Computed values

Calculations on manganese difluoride (MnF2) [#29] with r2SCAN+U yield an energy relative to competing phases of 7 meV per atom.
With r²SCAN, we obtain for Ca2CuNbO6 [#14] an energy relative to competing phases of 57 meV per atom.
Calculations on TlPb3HfNb3O13 [#146] with r²SCAN yield an energy relative to competing phases of -22 meV per atom.
Calculations on Y2Tc3Ga [P63/mmc] with r²SCAN yield an energy relative to competing phases of 10 meV per atom and a DOS at the Fermi level of 0.62 per eV per atom.
Calculations on TiO [R-3] with r²SCAN yield an energy relative to competing phases of 83 meV per atom and a DOS at the Fermi level of 0.46 per eV per atom.
With r²SCAN, we obtain for Ta2AuB [#63] an energy relative to competing phases of 75 meV per atom and a DOS at the Fermi level of 0.48 per eV per atom.
With r2SCAN+rVV10, we obtain for InAl2Sb3 [#186] an energy relative to competing phases of 15 meV per atom.
With r²SCAN, we obtain for SrHf2O5 [#38] an energy relative to competing phases of 102 meV per atom.